ordered Sn0.625Ge0.375O (space group Cm), at 1.5 GPa; rev-vdW-DF2; a-axis lattice constant 4.861 Å; unit-cell edge length b 4.604 Å; c lattice constant 22.86 Å; ρ_calc 6.098 g cm⁻³; average distance from each atom to its closest neighbor 2.066 Å; minimum first-shell distance around O 1.933 Å
NiCoRu2Si8 (space group Cm), -1% uniaxial strain along [001]; PET-OMat-S (machine-learned potential); cell volume per atom 13.8 Å³/atom
Al2Zr5C3 (space group R-3m), +3% uniaxial strain along [11-20]; PBE+rVV10L; density of states N(E) averaged over approximately EF ± 0.2 eV 0.305 states/eV per atom
MoHfN2 (space group P-6m2); PET-MAD-S 1.6 (machine-learned potential); G_VRH 156.0 GPa; Young's modulus E in the Hill approximation 383.8 GPa; elastic stiffness constant C11 451.4 GPa; elastic stiffness constant C12 174.0 GPa; elastic stiffness constant C13 93.90 GPa; elastic stiffness constant C33 509.3 GPa
AlCuPt (space group Fmmm); SCAN (remark: doubtful); density of states N(E) averaged over approximately EF ± 0.2 eV 0.296 states/eV per atom
PtS2 (space group P-3m1), -1.6% biaxial strain in the (0001) plane; PBE+D3(BJ); lowest zone-center optical phonon frequency (negative if imaginary) 299.0 cm^-1
GaBa6N5 (space group P6_3/mcm); r2SCAN+D3(BJ); lowest zone-center optical phonon frequency (negative if imaginary) 29.46 cm^-1
ordered Ga0.75Al0.25As (space group P-4m2); PBE; cell volume per atom 23.7 Å³/atom